Ti2CoNi2Si4 (space group P-3m1), neutral Ni vacancy, 36-atom cell by HSE06 hybrid DFT -> density of states within about 0.4 eV of the Fermi energy 0.385 states/eV per atom
Pt<sub>2</sub>Y<sub>7</sub>Se<sub>2</sub>(0 1 0) slab (space group Imm2, #44), thickness t = 22.6 Å by optB88-vdW -> electron work function 3.75 eV
Ga<sub>2</sub>IrLa<sub>5</sub>(0 1 0) slab (space group Pbam, #55), thickness t = 6.0 Å by GGA-PBEsol -> density of states within about 0.2 eV of the Fermi energy 1.155 states/eV per atom
Ni<sub>3</sub>Pt(0 1 0) slab (space group C2/m, #12), thickness t = 3.9 Å by HSE06 hybrid DFT -> calculated E<sub>gap</sub> 0.00 eV
Hf2NiSi3 (space group Fmmm), neutral Si-on-Ni antisite, 36-atom cell, from the pure elements by r²SCAN+rVV10 -> ΔE<sub>f</sub> 3.36 eV
rocksaline MoMgN<sub>2</sub>, Ge<sub>Mo</sub>, dopant: Ge, 5.56% by r²SCAN+D3(BJ)-ATM+SOC -> calculated largest gap near E<sub>F</sub> 0.867 eV, calculated E<sub>LUMO</sub> − E<sub>HOMO</sub> 0.000 eV
MoTaN<sub>2</sub>(11-20) slab (space group P-6m2, #187), thickness t = 5.7 Å by GGA-PBEsol -> electron work function 3.84 eV
Al<sub>2</sub>MnV(1 1 0) slab (space group F-43m, #216), thickness t = 4.1 Å by GGA-PBEsol -> maximum spin magnetic moment on a single atom 1.859 μ_B
Hg<sub>3</sub>BeS<sub>4</sub> (space group I-42m, #121), Ag<sub>Hg</sub> (site 1 of 2), substituted fraction x = 1/24 by GGA-PBEsol (remark: doubtful: the moment doesn't fit the electron count, so bands are partly filled on this k-mesh) -> total spin moment per cell 0.819 μ_B, maximum spin magnetic moment on a single atom 0.130 μ_B
Bi<sub>3</sub>TiBa (space group P6<sub>3</sub>/mmc, #194) by r²SCAN+rVV10 -> density of states within about 0.2 eV of the Fermi energy 0.524 states/eV per atom
scandium sesquiselenide(0 1 0) slab (space group P2<sub>1</sub>/m, #11), thickness t = 7.6 Å by HSE06 hybrid DFT -> VBM depth below vacuum 6.47 eV
In<sub>6</sub>Mg<sub>2</sub>Sr(1 0 0) slab (space group Immm, #71), thickness t = 8.9 Å by r²SCAN+SOC -> density of states within about 0.2 eV of the Fermi energy 0.420 states/eV per atom
Zn<sub>2</sub>ZrSc(1 1 0) slab (space group P4/mmm, #123), thickness t = 6.9 Å by GGA-PBEsol -> electron work function 3.88 eV
D022 TaAl3 (space group I4/mmm), Pb substituting for Ta, 1 in 9 by r²SCAN-L -> density of states within about 0.4 eV of the Fermi energy 0.285 states/eV per atom
cesium strontium trifluoride (space group Pm-3m, #221) by r²SCAN+D3(BJ) -> calculated largest gap near E<sub>F</sub> 7.220 eV, calculated E<sub>LUMO</sub> − E<sub>HOMO</sub> 7.220 eV
CuPt<sub>4</sub>Se<sub>8</sub> (space group R-3m, #166), P<sub>Se</sub> (3-fold site), substituted fraction x = 1/16 by HSE03 -> density of states within about 0.4 eV of the Fermi energy 0.189 states/eV per atom
HfTiAsP (space group P63mc) by HLE17 -> density of states within about 0.4 eV of the Fermi energy 0.445 states/eV per atom
Fe<sub>2</sub>LaBa<sub>3</sub>O<sub>9</sub> (space group P-3m1, #164), La<sub>i</sub><sup>×</sup>, 30-atom supercell by HSE06 hybrid DFT -> total spin moment per cell 13 μ_B, maximum spin magnetic moment on a single atom 3.978 μ_B
PtIr<sub>2</sub>Fe (space group I-4m2, #119) by MS-PBEl -> density of states within about 0.2 eV of the Fermi energy 0.761 states/eV per atom, ⟨v<sub>F</sub>⟩ 3.407 10⁵ m/s, DOS spin polarization near E<sub>F</sub> -14.48 %, maximum spin magnetic moment on a single atom 3.123 μ_B
Zr<sub>2</sub>HfSe<sub>3</sub>Te<sub>3</sub>, 2D form by r²SCAN+SOC -> electron work function 5.02 eV
CdZnSe<sub>2</sub> (space group Pmn2<sub>1</sub>, #31) by HSE06 hybrid DFT (remark: doubtful: the k-mesh, or the interpolation on it, may be too coarse) -> reflectance (589 nm) 19.85 %, index of refraction n for 589 nm light 2.606, extinction coefficient at 589 nm 0.049
K2CdSiTe4, (100) film, about 13 Å thick (on the ordered crystal's own axes) by DFT-LDA -> electron affinity 4.07 eV
InZr<sub>4</sub>N<sub>3</sub> (space group P6<sub>3</sub>/mmc, #194), V<sub>Zr</sub><sup>×</sup> (3-fold site), 48-atom host supercell, chemical potentials taken from the elemental phases by HSE06 hybrid DFT (remark: doubtful: it includes the strain energy of another functional's geometry) -> ΔE<sub>f</sub> 3.32 eV
Pt3Ag2 (space group P-3m1), (10-10) surface, 9.5 Å film by r2SCAN meta-GGA -> electron work function 4.76 eV
NbTaS<sub>4</sub> (space group C2/m, #12) by rev-vdW-DF2 -> V/N 19.0 Å3/atom
GaPt<sub>6</sub>Ba<sub>2</sub>As(11-20) slab (space group R-3m, #166), thickness t = 13.4 Å by r2SCAN meta-GGA -> calculated E<sub>gap</sub> 0.00 eV
titanite-type CaGe2O5 (space group C2/c), Re substituting for Ca, 16.7% Re by HSE06 hybrid DFT -> calculated largest gap near E<sub>F</sub> 1.994 eV, calculated E<sub>LUMO</sub> − E<sub>HOMO</sub> 0.703 eV, total spin moment per cell 3 μ_B
BiLa<sub>2</sub>O<sub>2</sub> (space group I4/mmm, #139), C<sub>O</sub>, substituted fraction x = 1/10 by HSEsol -> density of states within about 0.4 eV of the Fermi energy 0.185 states/eV per atom
NiCoCaSi<sub>2</sub> (space group I-4m2, #119), Ni<sub>Si</sub><sup>×</sup>, 25-atom host supercell, chemical potentials taken from the elemental phases by GGA-PBEsol -> ΔE<sub>f</sub> 1.81 eV
AlCaSi(1 0 0) slab (space group I4<sub>1</sub>md, #109), thickness t = 6.3 Å by r2SCAN meta-GGA -> electron work function 3.77 eV
MnZrSr<sub>2</sub>O<sub>6</sub> (space group Fm-3m, #225), La<sub>Sr</sub>, substituted fraction x = 1/8 by r²SCAN+rVV10 (remark: not the ground state; doubtful: the moment doesn't fit the electron count, so bands are partly filled on this k-mesh) -> total spin moment per cell 12.25 μ_B, maximum spin magnetic moment on a single atom 2.679 μ_B
Ga<sub>2</sub>MgSiN<sub>4</sub>(1 0 0) slab (space group I-42m, #121), thickness t = 4.5 Å by PBEsol+D3(BJ) -> calculated E<sub>gap</sub> 0.00 eV